DFT results

MgAu7Al2 (space group I4/mmm), (112) surface by DFT (r2SCAN) -> surface energy 0.91 J/m^2
NaAlP (space group C2/m) by hybrid DFT (HSE06) -> computed bandgap 0.97 eV
Fe5Co3 (space group Pn-3m) by DFT (r2SCAN) -> cell volume per atom 11.4 Å3/atom
Sm4Si2O7S3 (space group I4_1/amd) by hybrid DFT (HSE06) -> crystal density 5.89 g cm⁻³, energy above the convex hull of competing phases -8 meV/atom; vs lab value: density 5.89 g/cm³ (single crystal, calculated from the X-ray cell)
Al11O15N (space group Cm), (001) surface plane by r2SCAN+rVV10 (remark: may be polar) -> surface energy 1.48 J/m^2
Ta2Be (space group I4/mcm), (332) surface plane by DFT (r2SCAN) -> work function φ 4.37 eV
NaYMo2O8 (sodium yttrium molybdate) (space group I-4) by AFQMC on the volume (with the RPA's size correction) -> AFQMC bulk modulus 96.6 GPa, AFQMC equilibrium volume 12.56 Å3/atom, AFQMC volume correction -0.3 %
Fe15GaGe4 (space group R-3m) by DFT (r2SCAN) -> maximum local magnetic moment 2.72 μB, spontaneous magnetization 1.77 T, modulus of the electron spin polarization P(E_F) 54 %, magnetic energy difference ΔE = E_other − E_FM (lowest-energy other order) 28 meV per magnetic atom
Hf5Ge3 (space group P6_3/mcm), (11-22) surface plane by DFT (r2SCAN) -> surface energy 1.87 J/m^2
half-Heusler ScPdSb (space group F-43m), (110) surface by DFT (r2SCAN) -> surface energy 1.32 J/m^2
CaZnF4 (space group Cmc21) by DFT (r2SCAN) -> magnetization M 0.00 μ_B/atom
SrTi(BO3)2 (space group R-3) by hybrid DFT (HSE06) -> computed minimum direct energy gap 4.96 eV
Fe3CoB4 (space group Pm), (012) surface plane by DFT (r2SCAN) -> surface energy 2.13 J/m^2
Nb21S8 (space group I4/m) by DFT (r2SCAN) -> ΔH_f -0.67 eV per atom
rocksalt magnesia by SCAN -> computed minimum direct energy gap 5.76 eV; vs lab value: band gap 8.0 eV (rock-salt, approximate value)
TeF4 (tellurium tetrafluoride) (space group P2_12_12_1) by r2SCAN+rVV10 -> elastic shear modulus 13 GPa, Young's modulus E 32 GPa
KInTe2 (space group I4/mcm) by r2SCAN+rVV10 -> crystal density 5.01 g cm⁻³, energy above the convex hull of competing phases -93 meV/atom, cohesive energy E_c 3.03 eV per atom
CaLaNi2 (space group Amm2) by the RPA on the bulk modulus (on r2SCAN's orbitals) -> RPA bulk modulus 49.6 GPa
ScAlCO (space group R-3m) by a learned potential, quasi-harmonic to first order, on a structure that the potential relaxed and DFT didn't -> direction-averaged linear CTE at 300 K (MLIP) 5.2 10⁻⁶/K, average linear CTE (300–1000 K, MLIP) 6.9 10⁻⁶/K, Grüneisen parameter γ at 300 K (MLIP) 1.13, (∂P/∂T)_V at 300 K from a machine-learned interatomic potential 2.84 MPa/K, a-axis CTE at 300 K (MLIP) 6.7 10⁻⁶/K, linear thermal expansion coefficient along the b axis at 300 K from a machine-learned potential 6.7 10⁻⁶/K
MnAl2Si (space group P6_3/mmc) by r2SCAN+DMFT at 600 K with a fixed double counting, paramagnetic -> computed paramagnetic-phase band gap from dynamical mean-field theory 0.0 eV, DFT+DMFT mass enhancement factor 1.24, electronic specific heat coefficient γ per formula unit from dynamical mean-field theory 4.7 mJ/(mol K²), maximum DMFT instantaneous local moment √⟨m_z²⟩ 1.78 μB, DMFT persistent local moment 0.20 μB
YHfN2 (space group R-3m) by DFT (r2SCAN) -> cell volume per atom 12.9 Å3/atom
Na2PtTe2 (space group Cmc21) by the RPA on a reaction (on r2SCAN's orbitals) -> exothermicity of O2 uptake (RPA) 4.64 eV per molecule
wurtzite LiBr (space group P63mc) by r2SCAN+rVV10, without spin-orbit coupling, averaged at 300 K, over all directions -> direction-averaged hole mass 1.95 m0
Zn2SiO5 (space group Imm2) by r2SCAN+rVV10 -> cell volume per atom 13.4 Å3/atom
Sr5Ag2O8 (space group I4/mmm) by hybrid DFT (HSE06) -> computed minimum direct energy gap 2.34 eV
KCdGeAs2 (space group P-1) by G0W0 with spin-orbit coupling -> computed bandgap 1.46 eV
pseudocubic Si3P4 (space group P-43m) by G₀W₀@r2SCAN -> computed G0W0 band gap 1.15 eV
HoMn2Al2C (space group P4/mmm) by DFT (r2SCAN) (remark: 4f moments left out) -> maximum local magnetic moment 1.45 μB, spontaneous magnetization 0.00 T, modulus of the electron spin polarization P(E_F) 0.00 %, magnetic energy difference ΔE = E_other − E_FM (lowest-energy other order) -12 meV per magnetic atom
Ti4SiN3 (space group P6_3/mmc) by DFT (r2SCAN) -> cell volume per atom 10.9 Å3/atom
LuMoO4 (space group C2/c) by r2SCAN+U -> cell volume per atom 11.7 Å3/atom
MnGaAl (space group P4/nmm) by DFT (r2SCAN) -> maximum local magnetic moment 2.58 μB, spontaneous magnetization 0.00 T, modulus of the electron spin polarization P(E_F) 0.00 %, magnetic energy difference ΔE = E_other − E_FM (lowest-energy other order) -25 meV per magnetic atom
bazirite (barium zirconium silicate) by hybrid DFT (HSE06) -> computed bandgap 6.52 eV